Simulation summary

| Formula | System | Functional | Remark | Energy change on co-adsorbing the two unreacted molecules (negative means bound) [eV] |
|---|---|---|---|---|
| (10-10) face of α-quartz SiO2 carrying 7.6 vicinal silanol groups per nm² | etch step (*O)SiF3 + HF(g) + NH3(g) → *OH + NH3(g) + SiF4(g) (HF breaking the last Si-O back bond, with NH3 as the proton's relay; once the site has reacted with 2 HF), simulation box with 1.31 nm² in-plane area | HSE06-D3(BJ)//r²SCAN+rVV10 | not checked against measurements; a proton is already shared or passed in the adsorbed state | -1.67 |